## Si(100)-(2×1) surface with two H per dimer (one on each atom) versus an amorphous SiO2 surface with 4.1 OH sites per nm², initial uptake of HfCl4 after the inhibitor trimethoxy(propyl)silane (100 Pa; a full layer wherever it stays), precursor at 10 Pa
transition-state theory on ωB97M-V//r²SCAN+rVV10 (no better than guessing on published processes) results
remark: r2SCAN+rVV10 missed its lab check on sticking probabilities; first steps on ideal surfaces, not a film's selectivity; one patch of a glass that a learned potential made; the limits are for a further step that takes 1 s or no time; the slab has a lower form; this approach missed its lab check on selectivity
lower limit of log10 of the uptake rate on H-terminated Si over that on SiO2 (150 °C): -20.3
lower limit of log10 of the uptake rate on H-terminated Si over that on SiO2 (250 °C): -17.3
lower limit of log10 of the uptake rate on H-terminated Si over that on SiO2 (350 °C): -15.1
upper limit of log10 of the uptake rate on H-terminated Si over that on SiO2 (150 °C): -13.4
upper limit of log10 of the uptake rate on H-terminated Si over that on SiO2 (250 °C): -11.7
upper limit of log10 of the uptake rate on H-terminated Si over that on SiO2 (350 °C): -10.5